First-principles data

Mg<sub>3</sub>Cd<sub>2</sub>HgTe<sub>6</sub> (Cm), +3% [100] uniaxial strain by M06-SX → theoretical direct band gap 1.875 eV
CaGa2Te4 (P-42m) by DFT-PBEsol → theoretical direct band gap 0.638 eV
In<sub>5</sub>GaP<sub>3</sub>As<sub>3</sub> (Cm) by mBJ → theoretical direct band gap 1.102 eV
Cs<sub>6</sub>H<sub>4</sub>ClF (C2/m) by hybrid DFT (HSE06) → theoretical direct band gap 3.846 eV
carbon disulphide (Cmce), under 3 GPa by HISS → theoretical direct band gap 3.510 eV, m<sub>h</sub>* (harmonic average over directions) 0.749 mₑ
B<sub>7</sub>PAs<sub>2</sub>Sb<sub>4</sub> (R3m) by MS1 → theoretical direct band gap 1.395 eV
Pb2HfZrO6 (Fm-3m) by DFT (LDA) → theoretical direct band gap 2.365 eV
Ga<sub>2</sub>AlAs<sub>3</sub> (I-4m2), -1.2% (001) biaxial strain by HSE06@PBE → theoretical direct band gap 1.728 eV